DFT results

Formula & Symmetry & Functional & Result \\
\hline
Cu2Yb & P63/mmc, hexagonal & DFT (r2SCAN) & Cu–Cu nearest-neighbor distance 2.56 Å; minimum Yb–Cu interatomic distance 3.01 Å \\
ZnNiGe & F-43m, cubic & DFT (r2SCAN) & minimum Ni–Ge interatomic distance 2.42 Å; minimum Ni–Zn interatomic distance 2.42 Å \\